First-principles data

HSE06 ΔSCF on r2SCAN+rVV10 geometries run on unpassivated diamond (100) 2×1 with symmetric dimers, S atom (in C2H5S; bonded to C, and to C of the surface) of reacted EtSH (split into C2H5S (on C) and H (on C)), adsorbed at a surface density of 0.99 × 10¹⁴ per cm² (remark: not checked against measurements; other products may be lower) finished: S 2p3/2 BE shift from S bonded to H and C in ethyl mercaptan vapor = -1.09 eV
DFT (r2SCAN) run on amorphous indium-zinc oxide (2:1 In:Zn), O atom (bonded to 4 In; 2.46 Å from the defect) at an O vacancy with one H 3.8 Å away (charge -1; as H on metal; the missing O was bonded to 3 In and 1 Zn; the metals nearest to the vacant site are Zn at 1.8 Å, In at 1.8 Å, In at 2.2 Å, Zn at 2.9 Å and In at 3.2 Å) (remark: not checked against measurements; a learned potential made the glass; it may ionize in a larger cell; metals trap two of the electrons, and in HSE06 such forms are almost never as stable as charge +1; without the cell's charged background, about 0.2 eV higher per unit of positive charge; with the core hole its sign may differ) finished: O 1s XPS binding energy shift (initial-state approximation) referenced to the mean of all O sites in the defect-free film = 0.04 eV, initial-state ΔBE(O 1s) vs. the same atom without the defect = -0.11 eV
HSE06 on r2SCAN geometries run on amorphous indium-gallium oxide (1:2 In:Ga), In atom (bonded to 6 O; to 5 O without the defect; 2.67 Å from the defect) at an O vacancy (charge 0; the missing O was bonded to 2 In and 1 Ga; nearest metals Ga at 1.6 Å, In at 1.7 Å, In at 2.7 Å, In at 2.9 Å and Ga at 3.4 Å) (remark: such values missed their lab check, which had only other elements; a learned potential made the glass) finished: ¹¹⁵In NMR quadrupolar coupling parameter C_Q = -334 MHz
HSE06 on r2SCAN geometries run on amorphous indium-zinc oxide (1:1 In:Zn), metal with a share of the trapped electrons at an O vacancy holding one H (charge -1; with two electrons trapped on metals) (remark: such values missed their lab check, which had only other elements; a learned potential made the glass; most sites may ionize in a larger cell; some sites aren't minima in HSE06; most sites are probably less stable than at charge +1) finished: ¹¹⁵In C_Q magnitude (mean of 20 In sites) = 282 MHz, min. absolute ¹¹⁵In QCC (C_Q, 20 In sites) = 60 MHz, ¹¹⁵In nuclear quadrupole coupling constant C_Q (absolute value, maximum over 20 indium sites) = 552 MHz, standard deviation (1σ) of the magnitude of the ¹¹⁵In quadrupolar coupling constant C_Q over 20 In sites = 125 MHz, ¹¹⁵In C_Q magnitude (mean of the 10 sites with 4 O neighbors) = 275 MHz, ¹¹⁵In C_Q magnitude (mean of the 4 sites with 5 O neighbors) = 184 MHz
LDA + Kubo-Greenwood on PBEsol geometries run on CoAl [Pm-3m], random distribution of interstitial oxygen, defect-to-lattice-site ratio 2.8:100, initial spin moments aligned parallel, no thermal displacements, directional average, majority and minority spin channels as parallel resistors (remark: not checked against measurements; spin mixing could raise it; the interstitials may not be on their most stable site; another site could change it twofold or more) finished: ρ_res = 95.1 μΩ cm, ρ_res/c (c = defect concentration) = 34 μΩ cm per % of sites
ωB97M-V/SMD//B3LYP-D4 run on Si–Sb bond cleavage in SiF3–SbH2 (cluster model of Sb-doped Si) by aqueous OH⁻, plus 3 explicit H2O, etchant conc. 1 M, proceeding associatively (remark: this method missed its lab check) finished: effective activation Gibbs energy at 25 °C (maximum rise above the lowest preceding minimum, reactants included) = 38.8 kJ mol⁻¹, lg(k/s⁻¹) per bond from Eyring theory at 25 °C and c(etchant) = 1 mol/L = 6.0
r2SCAN+rVV10 run on a bilayer of GaSe-type GaInTe2 (Te-In-Ga-Te from the bottom) on GaSe-type GaInTe2 (Te-Ga-In-Te from the bottom) sliding from AbbA BccB to AbbA CaaC stacking, sites lettered from the bottom, anions in capitals (remark: not checked against measurements; the shear stress is rough) finished: maximum interlayer shear stress = 256 MPa
rev-vdW-DF2 run on Ru(CO)2 adsorbed on the Ru(0001) surface precovered with 9.8 × 10^14 O atoms/cm², A = 1.02 nm² (remark: this method missed its lab check on clean surfaces; a ligand is bound by another atom than usual) finished: weakening of adsorption relative to the clean surface (positive if weaker) = 1.08 eV
HSE06 on r2SCAN geometries run on amorphous In-Ga-Zn-O (In:Ga:Zn = 3:1:1), O atom (neighbours In at 2.02 Å (which has 5 O), In at 2.07 Å (5 O), In at 2.31 Å (5 O); 2.58 Å from the defect) at interstitial H (charge -1; as H on metal; nearest metals Zn at 1.6 Å, In at 2.3 Å, In at 2.6 Å, Zn at 3.7 Å and Ga at 3.7 Å) (remark: such values missed their lab check; a learned potential made the glass; usually not the lowest form at this charge; includes a lasting rearrangement of the glass) finished: NQCC C_Q for ¹⁷O = 5.10 MHz, electric-field-gradient (EFG) asymmetry η = 0.60
RPBE//r2SCAN+rVV10 run on uncovered Ir(111) surface, reaction W(CO)6 → W(CO)5* + CO* (dissociative adsorption), surface supercell of 1.02 nm² (remark: r2SCAN+rVV10 missed its lab check on barriers; a barrierless path may exist; a higher saddle may lie on the way; other bonds change too) finished: activation barrier from the start of the path = 0.04 eV, relative energy of the transition state (zero = separated reactants) = -0.45 eV, backward reaction barrier = 0.04 eV
r2SCAN + Kubo-Greenwood on PBEsol geometries run on NiAl [Pm-3m], random distribution of Ru on the Ni sublattice, 11.8 defects per 100 lattice sites, i.e. 24% of the Ni sublattice, static lattice, directionally averaged finished: ρ_res = 48.6 μΩ cm, ρ_res/c (c = defect concentration) = 4.1 μΩ cm per % of sites
r2SCAN+rVV10//rev-vdW-DF2 run on AlH(CH3)2* → AlH(CH3)* + CH3* on CH3-precovered (7.9 nm⁻²) Al/Rh-terminated RhAl(110), A = 1.01 nm² (remark: the same calculation in rev-vdW-DF2 missed its lab check on clean surfaces' barriers; the surface itself rearranges; the layer rearranges into a higher form than its reference, and a lower one may exist; it binds differently on the clean surface; the clean surface's value is doubtful) finished: coverage-induced shift of the transition-state energy from its clean-surface value, both relative to the gas phase = 2.93 eV